{"formula": "spinel HgAl₂S₄", "xc": "DD-r2SCANH with spin-orbit coupling", "computed bandgap [eV]": 2.6}
{"formula": "K-Ba-Pt compound K₂Ba₂Pt", "sg": "P3̄m1, No. 164", "case": "wavelength: 633, thickness: 10", "xc": "DFT-r2SCAN", "smallest principal plasma frequency ħω_p [eV]": 2.71, "spectral width of the transparent region above the lowest plasmon frequency [eV]": 0.00, "reflectance at 633 nm [%]": 50, "plasmonic quality factor −ε_1/ε_2 at 633 nm": 0.75, "CIELAB lightness": 72, "CIE a*": -2}